Calculations on the transition-state structure for P diffusing into the Ru(10$\bar{1}$0) slab (1.4 P atoms/nm², between the most stable surface site and the most stable site 2.15–4.3 Å below the surface) with rev-vdW-DF2 (remark: the saddle leads to a state with a displaced host atom) yield a smaller of the two phosphorus normal-mode frequencies transverse to the reaction path with the host immobilized of 390 cm^-1 and a higher of the two P vibrational frequencies perpendicular to the path (host atoms fixed) of 438 cm^-1.